Computed values

DFT-PBEsol run on AgCuInGaSe4 [#82], +3% biaxial strain in the (100) plane finished: volume = 24.7 Å³ per atom
DFT-PBEsol run on Au8AgSn2 [#12] finished: shortest distance from Ag to its first shell of neighbours = 2.893 Å, longest distance from Ag to its first shell of neighbours = 2.937 Å